the Hf3FeN (130) surface (Cmcm) was studied in RPBE (remark: on (130), next to Fe and Hf), where its dissociation barrier of adsorbed N2 (RPBE) equals 0.76 eV.
The (010) surface of Sc4HfN5 (Immm) was studied in RPBE (remark: on (010), next to Hf, N and Sc), where its dissociation barrier of adsorbed N2 (RPBE) equals 3.57 eV, its RPBE energy barrier for dissociative chemisorption of N2(g) equals 3.48 eV, its final-state energy EFS for N2 dissociation (adjacent fragments, RPBE) equals 2.53 eV and its transition-state energy ETS for dissociative adsorption of N2 with the RPBE functional equals 3.475 eV.
Within RPBE, the (100) surface of Eu3InO (Pm-3m) (remark: on the Eu2O side of (100), nearest to Eu and In) is found to have a dissociation barrier of adsorbed N2 (RPBE) of 1.73 eV, a RPBE energy barrier for dissociative chemisorption of N2(g) of 0.72 eV, a final-state energy EFS for N2 dissociation (adjacent fragments, RPBE) of -1.32 eV and a transition-state energy ETS for dissociative adsorption of N2 with the RPBE functional of 0.723 eV.
Within RPBE, the CsCl-type ZrZn (100) surface (remark: on the Zr side of (100), next to Zr) is found to have a dissociation barrier of adsorbed N2 (RPBE) of 0.60 eV, a final-state energy EFS for N2 dissociation (adjacent fragments, RPBE) of -4.93 eV and a transition-state energy ETS for dissociative adsorption of N2 with the RPBE functional of -3.099 eV.
Within RPBE, the (0001) surface of Sc10Ge3Sb3 (P-62m) (remark: on the ScSb side of (0001), nearest to Sc) is found to have a dissociation barrier of adsorbed N2 (RPBE) of 0.20 eV, a RPBE energy barrier for dissociative chemisorption of N2(g) of 0.03 eV and a final-state energy EFS for N2 dissociation (adjacent fragments, RPBE) of -4.23 eV.
the GaHf3N2 (0001) surface (P6_3/mmc) was studied in RPBE (remark: on the Hf side of (0001), next to Hf), where its dissociation barrier of adsorbed N2 (RPBE) equals 0.49 eV and its final-state energy EFS for N2 dissociation (adjacent fragments, RPBE) equals -5.87 eV.
The (100) surface of Ca3InO (Pm-3m) was studied in RPBE (remark: on the CaIn side of (100), next to Ca and In), where its dissociation barrier of adsorbed N2 (RPBE) equals 1.39 eV, its RPBE energy barrier for dissociative chemisorption of N2(g) equals 1.25 eV, its final-state energy EFS for N2 dissociation (adjacent fragments, RPBE) equals -0.01 eV and its transition-state energy ETS for dissociative adsorption of N2 with the RPBE functional equals 1.246 eV.
Within RPBE, the (11-20) surface of Fe3Co3Si2 (R3m) (remark: on (11−20), next to Co and Fe) is found to have a dissociation barrier of adsorbed N2 (RPBE) of 2.12 eV, a RPBE energy barrier for dissociative chemisorption of N2(g) of 1.75 eV and a transition-state energy ETS for dissociative adsorption of N2 with the RPBE functional of 1.752 eV.
Within RPBE, the Sm2Rh3Ge (01-12) surface (R-3m) (remark: on (01−12), next to Rh and Sm) is found to have a dissociation barrier of adsorbed N2 (RPBE) of 2.07 eV, a RPBE energy barrier for dissociative chemisorption of N2(g) of 1.20 eV, a final-state energy EFS for N2 dissociation (adjacent fragments, RPBE) of 0.60 eV and a transition-state energy ETS for dissociative adsorption of N2 with the RPBE functional of 1.201 eV.
The (130) surface of CaIrO3 (Cmcm) was studied in RPBE (remark: on (130), next to Ir), where its dissociation barrier of adsorbed N2 (RPBE) equals 3.05 eV, its RPBE energy barrier for dissociative chemisorption of N2(g) equals 2.36 eV, its final-state energy EFS for N2 dissociation (adjacent fragments, RPBE) equals 2.07 eV and its transition-state energy ETS for dissociative adsorption of N2 with the RPBE functional equals 2.361 eV.
The (0001) surface of Hf3SnN2 (P63/mmc) was studied in RPBE (remark: on the Hf side of (0001), next to Hf), where its dissociation barrier of adsorbed N2 (RPBE) equals 0.49 eV and its final-state energy EFS for N2 dissociation (adjacent fragments, RPBE) equals -5.58 eV.
the ZrNbRh6 (0001) surface (P6_3/mmc) was studied in RPBE (remark: on the ZrRh3 side of (0001), next to Rh and Zr), where its dissociation barrier of adsorbed N2 (RPBE) equals 1.81 eV, its RPBE energy barrier for dissociative chemisorption of N2(g) equals 1.47 eV, its final-state energy EFS for N2 dissociation (adjacent fragments, RPBE) equals 0.97 eV and its transition-state energy ETS for dissociative adsorption of N2 with the RPBE functional equals 1.473 eV.
Within RPBE, the WCo (10-10) surface (P6_3/mmc) (remark: on (10−10), next to Co and W) is found to have a dissociation barrier of adsorbed N2 (RPBE) of 0.58 eV, a final-state energy EFS for N2 dissociation (adjacent fragments, RPBE) of -1.15 eV and a transition-state energy ETS for dissociative adsorption of N2 with the RPBE functional of -0.213 eV.
the Tb4AgGa12 (111) surface (Im-3m) was studied in RPBE (remark: on the Tb4Ga9 side of (111), next to Ga and Tb), where its dissociation barrier of adsorbed N2 (RPBE) equals 1.45 eV, its RPBE energy barrier for dissociative chemisorption of N2(g) equals 1.24 eV, its final-state energy EFS for N2 dissociation (adjacent fragments, RPBE) equals -0.59 eV and its transition-state energy ETS for dissociative adsorption of N2 with the RPBE functional equals 1.179 eV.
Within RPBE, the (100) surface of ScHf3Si4 (Pmm2) (remark: on the HfSi side of (100), next to Hf) is found to have a dissociation barrier of adsorbed N2 (RPBE) of 0.41 eV and a final-state energy EFS for N2 dissociation (adjacent fragments, RPBE) of -3.97 eV.
the Co3Ni4 (107) surface (I4/mmm) was studied in RPBE (remark: on (107), next to Co), where its dissociation barrier of adsorbed N2 (RPBE) equals 2.07 eV, its RPBE energy barrier for dissociative chemisorption of N2(g) equals 1.90 eV, its final-state energy EFS for N2 dissociation (adjacent fragments, RPBE) equals 1.39 eV and its transition-state energy ETS for dissociative adsorption of N2 with the RPBE functional equals 1.896 eV.
The (131) surface of La2NiRh2 (Cmce) was studied in RPBE (remark: on (131), next to La, Ni and Rh), where its dissociation barrier of adsorbed N2 (RPBE) equals 0.89 eV, its final-state energy EFS for N2 dissociation (adjacent fragments, RPBE) equals -0.41 eV and its transition-state energy ETS for dissociative adsorption of N2 with the RPBE functional equals 0.311 eV.
Within RPBE, the Ni13In9 (023) surface (C2/m) (remark: on (023), next to In and Ni) is found to have a dissociation barrier of adsorbed N2 (RPBE) of 2.70 eV, a RPBE energy barrier for dissociative chemisorption of N2(g) of 2.30 eV, a final-state energy EFS for N2 dissociation (adjacent fragments, RPBE) of 1.62 eV and a transition-state energy ETS for dissociative adsorption of N2 with the RPBE functional of 2.299 eV.
The (221) surface of W5Pt3 (Cmmm) was studied in RPBE (remark: on (221), next to W), where its dissociation barrier of adsorbed N2 (RPBE) equals 0.54 eV.
The (001) surface of CaMnC (P4/nmm) was studied in RPBE (remark: on (001), next to C, Ca and Mn), where its dissociation barrier of adsorbed N2 (RPBE) equals 1.70 eV, its RPBE energy barrier for dissociative chemisorption of N2(g) equals 1.20 eV and its transition-state energy ETS for dissociative adsorption of N2 with the RPBE functional equals 1.202 eV.
the Ti3Si2 (211) surface (P4/mbm) was studied in RPBE (remark: on (211), next to Si and Ti), where its dissociation barrier of adsorbed N2 (RPBE) equals 0.21 eV and its final-state energy EFS for N2 dissociation (adjacent fragments, RPBE) equals -3.68 eV.
Within RPBE, the HfMn3 (10-10) surface (P3m1) (remark: on the Hf2Mn side of (10−10), next to Hf and Mn) is found to have a dissociation barrier of adsorbed N2 (RPBE) of 0.90 eV and a final-state energy EFS for N2 dissociation (adjacent fragments, RPBE) of -3.54 eV.
Within RPBE, the (001) surface of SrEu2Zn (P4/mmm) (remark: on the Sr side of (001), next to Eu and Sr) is found to have a dissociation barrier of adsorbed N2 (RPBE) of 1.11 eV and a transition-state energy ETS for dissociative adsorption of N2 with the RPBE functional of -0.802 eV.
The (011) surface of Mn13Fe3 (Amm2) was studied in RPBE (remark: on the MnFe side of (011), next to Fe and Mn), where its dissociation barrier of adsorbed N2 (RPBE) equals 0.63 eV and its final-state energy EFS for N2 dissociation (adjacent fragments, RPBE) equals -0.87 eV.